Calculated properties

We ran ωB97M-V//ωB97X-D3(BJ) on gaseous NiOI (name: iodooxonickel) (remark: not checked against measurements; probably a little low, as the bonds to iodine come out too short) and found that its vertical electron affinity is 3.42 eV and its anion vertical detachment energy is 3.48 eV.
We ran r2SCAN on r2SCAN+rVV10 geometries on an O atom (in C6H20HfLaN3O2; bonded to 2 H and La; donating an H bond to O) of the adsorbed product of the step La-O-H* + Hf(NMe2)4 → La-O-Hf(NMe2)3* + HNMe2 (earlier: LaCp3 binds at O-H and loses Cp as CpH, then H2O replaces the grafted group's Cp with OH, releasing CpH (twice)) on SiO2(101) (α-cristobalite, single SiOH: 4.9 nm⁻²) (adsorbate coverage of 0.61 per nm²) (remark: the product may have lower forms; less sure, as electrons probably drifted into a level that the hole pulls down) and found that its Bader charge of O (with the core hole, counting its charge) is -0.81 e and its adsorbate's gain of Bader electrons with the core hole (which overstates the charge transfer) is 0.14.
We ran scalar-relativistic ωB97M-V on a pair of neutral Be and Ar atoms in vacuum (lowest-energy state found, with respect to the isolated atoms) (remark: not checked against measurements) and found that its interaction energy (3.5 Å apart) is 0.011 eV.
We ran RPBE//r2SCAN+rVV10 on the reaction O-H* + RuCp2 → O-Ru(C5H5)* + CpH (RuCp2 = bis(cyclopentadienyl)ruthenium) on O-terminated TiN(111) with 1 ML O on the sites of the next N layer and H on 1/3 of the O atoms (slab cell with a surface area of 0.93 nm²) (remark: not checked against measurements) and found that its reaction energy (from the separated reactants to the adsorbed products) is 2.49 eV, its reaction energy (from the separated reactants to the separated products) is 1.52 eV and its desorption energy of the gaseous product is -0.97 eV.
When the gas-phase dissociative electron attachment e⁻ + tmeda → (CH3)2NCH2CH2⁻ + NMe2 (parent molecule: tetramethylethylenediamine) is calculated with ωB97M-V//ωB97X-D3(BJ) (remark: not checked against measurements), the thermochemical threshold energy at 0 K is 3.05 eV.
When the splitting of surface-bound SiBr into adsorbed bromine and silicon atoms on W(110) is calculated with rev-vdW-DF2 (remark: the saddle is mainly another motion than the bond's breaking), the Si-Br distance in the transition state (breaking bond) is 2.32 Å, the magnitude of the transition state's imaginary frequency (rigid slab) is 45 cm-1, the net Bader charge on the adsorbate in the transition state is -0.39 e and the zero-point correction to the forward barrier is -0.01 eV.
When AlN (wurtzite), In content 33.3% of cation sites ((0001) film, εxx = εyy = +1%, single SQS cell (Al32In16N48)) is calculated with PBEsol (remark: not checked against measurements), the longitudinal sound speed along c at open circuit is 8.08 km/s.
We ran r2SCAN ΔSCF on r2SCAN+rVV10 geometries on a C atom (in C3H9Si; bonded to 3 H and Si; one of 3 alike) of the adsorbed product of the step SiMe3(NMe2) → SiMe3* + NMe2* on bare Ru(0001) (coverage 0.99 per nm²) (remark: not checked against measurements; the product may have lower forms) and found that its core-level C 1s binding-energy shift (relative to C bonded to 3 H and Si in gaseous SiMe3(NMe2), after adding the adsorbate-free surface's work function) is -1.28 eV, its initial-state part of the C 1s shift (relative to C bonded to 3 H and Si in gaseous SiMe3(NMe2), after adding the adsorbate-free surface's work function) is 0.96 eV and its final-state (screening) part of the C 1s shift (relative to C bonded to 3 H and Si in gaseous SiMe3(NMe2), after adding the adsorbate-free surface's work function) is -2.24 eV.
When the reaction Si2H6(g) → Si2H5* + H* (dissociative adsorption) at two top atoms that surface each other across a trough (bare Si and bare Si) on H/Si(110) surface, H-covered everywhere but the reaction site (lateral cell area of 1.25 nm²) is calculated with transition-state theory on HSE06-D3(BJ)//r2SCAN+rVV10 (remark: r2SCAN+rVV10 missed its lab check on barriers; a barrierless path may exist), the log10 of the rate of crossing the barrier in s⁻¹ (from the gas at 1 Torr, per free site, 600 °C) is 4.5, the log10 of the rate of crossing the barrier in s⁻¹ (from the gas at 1 Torr, per free site, 800 °C) is 4.2, the log10 of the rate of crossing the barrier in s⁻¹ (from the gas at 1 Torr, per free site, 1000 °C) is 4.1, the log10 of the rate constant of crossing the barrier in s⁻¹ (from the adsorbed state, 400 °C) is 11.3, the log10 of the rate constant of crossing the barrier in s⁻¹ (from the adsorbed state, 600 °C) is 11.4 and the log10 of the rate constant of crossing the barrier in s⁻¹ (from the adsorbed state, 800 °C) is 11.4.
We ran RPBE//r2SCAN+rVV10 on the reaction Ga* + F* + C2H6(g) → Ga(C2H5)* + HF(g) at a top Ga atom (originally bonded to 5 F) on 5-fold site on the GaF3(01-12) surface (A = 2.01 nm² per surface cell) (remark: not checked against measurements; a state may be metastable) and found that its reaction energy of the ligand's uptake is 1.79 eV.
When the surface reaction CH2CCH2_ads → CH2CCH_ads + H_ads on single-crystal Ir(111) is calculated with r2SCAN+rVV10//rev-vdW-DF2 (remark: the same calculation in rev-vdW-DF2 missed its lab check), the activation barrier from the adsorbed reactant is 0.37 eV and the energy of the transition state relative to the gas-phase reactant is -2.65 eV.
When a vacancy of O next to interstitial H in rutile SnO2 [P42/mnm] (charge +1, atom: O with 3 Sn at 2.05 to 2.10 Å, 2.6 Å from the defect) is calculated with r2SCAN ΔSCF (remark: such values missed their lab check; the H fills the vacancy), the core-level O 1s binding-energy shift (relative to the perfect crystal) is 0.56 eV, the initial-state part of the O 1s shift (relative to the perfect crystal) is 0.69 eV and the final-state (screening) part of the O 1s shift (relative to the perfect crystal) is -0.13 eV.
When Mn(CO)5Cl(s) (molecular crystal, SG Pnma, 4 f.u./primitive cell) is calculated with PBE0-D4//rev-vdW-DF2 (remark: the same calculation in rev-vdW-DF2 missed its lab check on differences between like compounds; melting and decomposition are ignored; this method overstates metal-organics' vapor pressures, on average over tenfold), the log10 of the vapor pressure in Pa (-25 °C) is -1.9, the log10 of the vapor pressure in Pa (25 °C) is 1.0, the log10 of the vapor pressure in Pa (75 °C) is 3.1 and the sublimation temperature at a vapor pressure of 1 Torr is 322 K.
When vacancy-assisted copper migration in tantalum disilicide (TaSi2) [P6222] (on the Si sublattice, in a pair with one Si vacancy) is calculated with r²SCAN (remark: this method missed its lab check), the activation energy of diffusion at a fixed vacancy concentration is 1.17 eV.
When gaseous MoO(NMe2)2⁻ (doublet, anion of: bis(dimethylamido)oxomolybdenum) is calculated with ωB97X-D3(BJ), the Mo-O distance is 1.700 Å, the shortest Mo-N distance (center to ligand) is 2.006 Å, the longest Mo-N distance (center to ligand) is 2.017 Å, the N-Mo-N angle is 114 degrees, the smallest N-Mo-O angle is 120 degrees and the largest N-Mo-O angle is 124 degrees.
When the reaction GaH(OH2)⁺(g) → Ga(OH2)⁺(g) + H(g) is calculated with ωB97M-V//ωB97X-D3(BJ) (remark: not checked against measurements), the dissociation energy at 0 K is 0.56 eV.